Within LDA, Nb-site Sc in NbO [Pm3̄m] (1 out of 12) is found to have a density of electronic states g(E) within roughly 0.4 eV on either side of the Fermi level of 0.359 states/eV per atom.
Within r²SCAN+rVV10, CaSeO3 [P21/c] is found to have a calculated widest DOS gap near the Fermi level E_F of 4.772 eV and a calculated E_gap (HOMO-LUMO) of 4.772 eV.
A (100) slab of Rh₄Ni₃Ge [I4/mmm] (5.7 Å thick film) was studied in HSE03, where its density of electronic states g(E) within roughly 0.2 eV on either side of the Fermi level equals 0.452 states/eV per atom, its spin polarization near E_F equals -34.56 % and its highest spin moment of any atom equals 1.334 μB.
Within LDA, a (010) slab of La₂Fe₂Al₂C [C2/m] (10.5 Å thick film) is found to have a calculated VBM–CBM gap of 0.00 eV.
Within HSE06, the (110) surface of MnCu3Al4 [P4/mmm] (4.1 Å film) is found to have a density of electronic states g(E) within roughly 0.2 eV on either side of the Fermi level of 0.241 states/eV per atom and a highest spin moment of any atom of 4.323 μB.
Neutral Hg on the Te site (next to 3 Cd and 1 Zn) in Cd₄HgZnTe₆ [R3] (24-atom simulation cell) was studied in HSE06, where its avg. 1NN radial relaxation around the defect (+ outward, − inward) equals -0.019 Å and its maximum host-atom displacement equals 1.029 Å.
Within MS-PBEl, a (100) slab of AuAg₂Sn [I4̄m2] (6.5 Å thick film) is found to have a density of electronic states g(E) within roughly 0.2 eV on either side of the Fermi level of 0.352 states/eV per atom.
A (112̄0) slab of TiVInC [P6₃mc] (4.6 Å thick film) was studied in r²SCAN+rVV10, where its γ_surf equals 2.40 J/m2.
Within HSE06, a neutral vacant Co site in NbCoP [P31m] (27-atom simulation cell) is found to have a density of electronic states g(E) within roughly 0.4 eV on either side of the Fermi level of 0.489 states/eV per atom.
Within HSE06, a neutral Al interstitial in InGaAl₂O₆ [R3̄] (40-atom simulation cell) is found to have a calculated widest DOS gap near the Fermi level E_F of 3.164 eV and a calculated E_gap (HOMO-LUMO) of 0.000 eV.
Within HSE06, a neutral vacant Cu site in NaCu₂H₂Se₂O₁₀ [C2/m] (34-atom simulation cell) is found to have a calculated widest DOS gap near the Fermi level E_F of 2.290 eV, a calculated E_gap (HOMO-LUMO) of 0.451 eV, a total spin moment m_s of the cell of 1 μB and a highest spin moment of any atom of 0.387 μB.
Within rVV10, B-site Ge in Be₂H₄BNO₃F₂ [R3] (1 out of 4) is found to have a total spin moment m_s of the cell of 1 μB and a highest spin moment of any atom of 0.144 μB.
Se-site Cl (site 1 of 2) in Y₈C₃NSe₄ [R3̄m] (1 out of 8) was studied in r2SCAN, where its density of electronic states g(E) within roughly 0.4 eV on either side of the Fermi level equals 0.211 states/eV per atom.
Within LDA, a (112̄0) slab of KGeO₆I [P312] (7.6 Å thick film) (remark: doubtful: it includes the strain energy of another functional's geometry) is found to have a γ_surf of 1.14 J/m2.
Within PET-OMat-S (machine-learned potential), a neutral vacant Y site (12-fold site) in Y₆GaBi₂ [P6̄2m] (27-atom supercell, referenced to the pure elements) is found to have a formation enthalpy of 1.59 eV.
Within HSE06, a (112̄0) thin film of ScAuIn (t ≈ 9 Å, outermost In atoms replaced with Mg) is found to have a calculated VBM–CBM gap of 0.00 eV.